First-principles data

According to r2SCAN+rVV10, the reaction Ru(tmm)(CO)3 → Ru(tmm)(CO)2* + CO (Ru(tmm)(CO)3 = tricarbonyl(trimethylenemethane)ruthenium) at a full inhibitor layer of (dimethylamino)trimethylsilane (bound by SiMe3(NMe2) + H* → SiC3H9* + C2H7N; 2.5 per nm²) on amorphous HfO₂ with 6.7 OH per 100 Å² of surface (in-plane cell area 1.19 nm²) (remark: not checked against measurements; one patch of a glass that a learned potential made; the separated products may be too high) has a reaction energy (from the separated reactants to the separated products) of 1.72 eV.
At the HISS level, oxygen interstitial (O_i) in amorphous Ga-Zn oxide with Ga:Zn = 1:5 (site forming a peroxide in charge state 0, one O bonded to Ga (1.94 Å) and two Zn (2.05 and 2.23 Å), the other to two Zn (1.97 and 2.14 Å)) (remark: a learned potential made the glass; not checked against measurements, and a related check on crystals missed; one site in one model) shows a transition level below conduction band (0/-2) of 1.44 eV and a transition level above valence band (0/-2) of 1.96 eV.
According to scalar-relativistic r2SCAN, the isolated neutral Sb–La diatomic system (lowest electronic state found, positive when La carries the partial positive charge) has a dipole moment (0.35 Å apart) of 1.57 D, a dipole moment (0.4 Å apart) of 1.13 D, a dipole moment (0.45 Å apart) of 1.38 D, a dipole moment (0.5 Å apart) of 0.11 D, a dipole moment (0.6 Å apart) of 1.76 D and a dipole moment (0.7 Å apart) of -0.16 D.
At the HSE06 on r2SCAN geometries level, an O atom (bonded to 1 Ga and 2 Zn; 2.69 Å from the defect) at an O vacancy holding one H (charge +1; as H on metal; the missing O was bonded to 2 In and 1 Ga; nearest metals Ga at 1.9 Å, In at 2.4 Å, In at 2.9 Å, Zn at 3.3 Å and Zn at 4.0 Å) in low-density a-InGaZnO₄ (ρ = 4.75 g/cm³) (remark: such values missed their lab check; a learned potential made the glass) shows a quadrupole coupling C_Q of ¹⁷O of -4.30 MHz.
According to HSE06 ΔSCF, an O atom (bonded to 1 Al at 1.70 Å and 1 Hf at 1.90 Å with an angle of 147°; 1.5 Å from the defect's centre; 0.4 Å into the amorphous Al2O3 from the interface) at an O vacancy (charge +2; 0.5 Å into the amorphous Al2O3 from the interface) in a stack of a-HfO₂ on a-Al₂O₃ (remark: atoms' shifts narrowly missed their lab check; one small model of the interface; includes a wider rearrangement of the stack; the band offset between the layers probably has the wrong sign) has a core-level O 1s binding-energy shift (relative to the mean line inside the amorphous HfO2 without the defect) of 0.50 eV.
At the DFT (r2SCAN) level, a freestanding 0.63-nm-thick (110)-oriented thin film of RuAl (space group No. 221) (3 atomic layers thick, top surface covered by an ordered hydrogen overlayer at 7.9 atoms nm⁻²) (remark: magnetic here, unlike the bulk, perhaps spuriously; functionals differ widely on its moments) shows a density of states at the Fermi level (per atom of the conductor) of 0.632 states/(eV atom).
At the HSE06 (relaxed in HSE06) + transition-state theory with r2SCAN prefactors level, oxygen vacancy point defect in non-crystalline In₂O₃ (site-averaged) (remark: a learned potential made the glass; not checked against measurements) shows a log10 of the lowest-barrier hop's rate per second (charge +2, the vacancy moves, at 100 °C) of 4.4, a log10 of the lowest-barrier hop's rate per second (charge +2, the vacancy moves, at 250 °C) of 6.8 and a log10 of the lowest-barrier hop's rate per second (charge +2, the vacancy moves, at 400 °C) of 8.1.
At the ωB97M-V/SMD//B3LYP-D4 with 12 explicit outer waters level, aqueous [NbO(O2)(OH)2(H2O)2]⁻ (pentagonal bipyramidal, singlet, ligand bound by 2 O; ligand, in any protonation state: peroxide) shows a total intrinsic atomic orbital charge on the outer waters of -0.28 e.